{"formula": "Ni adatom on free-standing monolayer 2H-WSe2", "xc": "r2SCAN+rVV10", "remark": "not checked against measurements", "E_form (neutral, fcc Ni reference) [eV]": 2.25}
{"formula": "Bi on N's site in free-standing monolayer h-BN", "xc": "r2SCAN+rVV10", "remark": "depends on the cell's size; not checked against measurements", "formation energy when neutral (from solid Bi and N2 gas) [eV]": 7.14}
{"formula": "Ta on Mo's site beside O on S's site in free-standing monolayer 2H-MoS2", "xc": "rev-vdW-DF2", "remark": "not checked against measurements", "formation energy when neutral (from bcc Ta, O2 gas, bcc Mo and α-S) [eV]": -1.90}
{"formula": "I on Se's site in free-standing monolayer 2H-MoSe2", "xc": "HSE", "remark": "a lower bound, as the guest's own compounds aren't counted; not checked against measurements", "Mo-rich formation energy for charge state q = 0, with iodine supplied from solid I [eV]": 0.88, "Se-rich formation energy for charge state q = 0, with iodine supplied from solid I [eV]": 2.04}
{"formula": "Fe_W–V_S complex in free-standing monolayer 2H-WS2", "xc": "rev-vdW-DF2", "remark": "not checked against measurements", "formation energy when neutral (from bcc Fe, bcc W and α-S) [eV]": 4.41}
{"formula": "Ti_Hf point defect in suspended monolayer 1T-HfS2", "xc": "r2SCAN+rVV10", "remark": "a lower bound, as the guest's own compounds aren't counted; not checked against measurements", "Hf-rich formation energy for charge state q = 0, with titanium supplied from its hcp metal [eV]": 1.03, "S-rich formation energy for charge state q = 0, with titanium supplied from its hcp metal [eV]": -4.17}
{"formula": "interstitial Si inside the layer in free-standing monolayer 2H-MoTe2", "xc": "r2SCAN+rVV10", "remark": "not checked against measurements", "formation energy when neutral (from diamond-structure Si) [eV]": 1.13}
{"formula": "lone Se adatom on free-standing phosphorene-like (puckered) monolayer SnSe", "xc": "rev-vdW-DF2", "remark": "not checked against measurements", "neutral-state formation energy with the Se chemical potential set to elemental solid Se [eV]": 0.69, "E_form of the neutral defect, Sn-rich [eV]": 1.37, "E_form of the neutral defect, Se-rich [eV]": 0.69}